DFT results

Q: What does PBEsol give for Zn6S5Se (C2/m)?
A: The average volume per atom is 16 Å³ per atom.

Q: What does LDA give for aluminum telluride (Al2Te3) (P3m1)?
A: The calculated lowest direct bandgap is 0.968 eV.
Measurements on Al2Te3 (wurtzite, P63mc) find an optical gap of 2.2 eV (300 K).

Q: What does SevenNet-0 (machine-learned potential) give for Fe2Co3Ni (P4mm) (remark: without LO-TO splitting)?
A: The maximum zone-center phonon frequency (no LO-TO splitting) is 321 cm-1.

Task: estimate the r2SCAN result for Cu2GeO3 (Cc).
Answer: conduction-band effective mass 0.70 m_e